Simulation summary

LAK on r2SCAN geometries predicts that an O atom (bonded to 2 In and 2 Ga; 3.12 Å from the defect) at an O vacancy (charge 0; the missing O was bonded to 2 Ga and 1 Zn; nearest metals Ga at 1.4 Å, Ga at 1.6 Å, Zn at 2.2 Å, Ga at 3.3 Å and In at 3.3 Å) in low-density a-InGaZnO4 (ρ = 5.24 g/cm³) (remark: such values missed their lab check; a learned potential made the glass) has a quadrupole coupling C_Q of ¹⁷O of 3.52 MHz.
r2SCAN predicts that an O atom (bonded to 1 In and 2 Ga; 1.53 Å from the defect) at an O vacancy holding one H (charge +1; as H on metal; the missing O was bonded to 1 In and 2 Ga; nearest metals Ga at 2.1 Å, Ga at 2.5 Å, In at 3.1 Å, Ga at 3.2 Å and Ga at 3.6 Å) in In-Ga-O in the amorphous phase (In:Ga at. ratio 2:1) (remark: such values missed their lab check; a learned potential made the glass; the sign means little, as η is near 1) has a quadrupole coupling C_Q of ¹⁷O of -5.00 MHz and a field-gradient asymmetry η of 0.94.
HSE06 on r2SCAN geometries gives an O atom (bonded to 1 In and 2 Ga at 1.85 to 2.15 Å) in In-Ga-O in the amorphous phase (In:Ga at. ratio 1:1) (defect-free, quenched sample 2) (remark: such values missed their lab check; a learned potential made the glass) a quadrupole coupling C_Q of ¹⁷O of 3.61 MHz.